Calculated properties

crystal, symmetry, system, method, remark, result
ZrSiO4, I41/amd, "Ni substituting for Zr, 1 in 6", r²SCAN, -, net spin moment of the cell 4 μB; largest spin moment on one atom 1.987 μB
LiNbO3 (lithium metaniobate), "Pm, No. 6", "substitutional nitrogen impurity at the oxygen site (2-fold site), 1 in 18", r²SCAN, -, net spin moment of the cell 1 μB; largest spin moment on one atom 0.542 μB
HgO, P3221, "Ir substituting for Hg, 1 in 12", r²SCAN+rVV10, -, net spin moment of the cell 1.042 μB
sanmartinite (zinc tungsten oxide), -, "substitutional gallium impurity at the tungsten site, 12.5% Ga", r²SCAN+D3(BJ)-ATM, -, net spin moment of the cell 3 μB; largest spin moment on one atom 0.809 μB
SnP2O6F2, "P-3, No. 147", "substitutional germanium impurity at the phosphorus site, 1 in 6", mBJ, -, net spin moment of the cell 1 μB; largest spin moment on one atom 0.319 μB
ordered BiSbS0.5Te2.5, -, "neutral bismuth-site vacancy (next to 2 S and 4 Te) in a sheet, 20-atom cell", r²SCAN+D3(BJ), "doubtful: the moment doesn't fit the electron count, so bands are partly filled on this k-mesh", net spin moment of the cell 0.778 μB; largest spin moment on one atom 0.096 μB
CaTiF6, R-3, "V substituting for Ti, 1 in 4", GGA-PBEsol, doubtful, net spin moment of the cell 1 μB
KAgRuF6, "P312, No. 149", "neutral interstitial helium, 27-atom cell", mBEEF, -, net spin moment of the cell 6 μB
1T-platinum disulphide, -, "substitutional cobalt impurity at the platinum site, 16.7% Co", DFT-LDA, doubtful, net spin moment of the cell 0.000 μB; largest spin moment on one atom 0.000 μB
K2TeBr4I2, "C2/m, No. 12", "neutral iodine-on-tellurium antisite, 36-atom cell", r²SCAN+rVV10, -, net spin moment of the cell 1 μB; largest spin moment on one atom 0.305 μB
α-silver gallate, "R-3m, No. 166", "substitutional iron impurity at the gallium site, 1 in 13", r²SCAN+rVV10, -, net spin moment of the cell 5 μB; largest spin moment on one atom 4.052 μB
Sr3CuPtO6, "C2/c, No. 15", "substitutional antimony impurity at the platinum site, 1 in 4", r²SCAN+rVV10, not the ground state, net spin moment of the cell 3 μB; largest spin moment on one atom 0.577 μB
double perovskite Ba2MgUO6, -, "substitutional fluorine impurity at the oxygen site, 1 in 18", r²SCAN, -, net spin moment of the cell 0.999 μB; largest spin moment on one atom 0.821 μB
NaLaC2O6, Pmc21, "Ba substituting for La, 1 in 4", GGA-PBEsol, -, net spin moment of the cell 0.999 μB; largest spin moment on one atom 0.091 μB
CoPbO6At, "P312, No. 149", "neutral interstitial hydrogen, 27-atom cell", r²SCAN, -, net spin moment of the cell 1 μB
SrCu2O2, I41/amd, "Rb substituting for Sr, 1 in 6", LDA+U, -, net spin moment of the cell 1 μB; largest spin moment on one atom 0.136 μB